## amorphous Al2O3 with 7.2 OH per nm², reaction O-[C2H6ClSi]* + MoCl5 → O-MoCl4* + [C2H6ClSi]Cl at a full inhibitor layer of dichlorodimethylsilane (bound by SiMe2Cl2 + H* → SiC2H6Cl* + HCl; 3.6 per nm²), less one molecule per cell,, 1.11 nm² cell, gas at 10 Pa
transition-state theory on optB88-vdW//r2SCAN+rVV10 results
remark: not checked against measurements; an unconfirmed saddle; one patch of a glass that a learned potential made; the separated products may be too high; the slab has a lower form; with estimated vibrations
base-10 logarithm of the per-site net rate in s⁻¹ at 250 °C, assuming no competing reactions: -8.8
base-10 logarithm of the per-site net rate in s⁻¹ at 400 °C, assuming no competing reactions: -7.4
base-10 logarithm of the per-site net rate in s⁻¹ at 550 °C, assuming no competing reactions: -6.4

## reaction Ru(dmbd)(CO)3* + O* → Ru(CH3C(CH)C(CH2)CH3)(CO)3* + OH* on Ru(0001), dmbd: 2,3-dimethylbutadiene
harmonic transition-state theory on rev-vdW-DF2 results
remark: this method missed its lab check on barriers
lg(k_rev/s⁻¹) at 300 °C, site-normalised, unit coverages: -1.2

## germanium, C-Al pair (C(Ge)–Al(Ge)), at the measured lattice, charge -1, atom: Al with 1 C at 2.06 Å and 3 Ge at 2.50 to 2.51 Å, part of the defect
r²SCAN results
Al Bader charge q (ground state): 1.95 e

## rutile germania (#136), As at the Ge position, charge +1, atom: Ge with 6 O at 1.87 to 1.91 Å, 2.9 Å from the defect
r2SCAN ΔSCF results
remark: such values missed their lab check
Ge 2p binding energy shift with respect to the pristine bulk: 0.44 eV
Ge 2p initial-state CLS vs. defect-free bulk: 0.45 eV
ΔE_B(Ge 2p) due to final-state effects (vs. the pristine host): -0.01 eV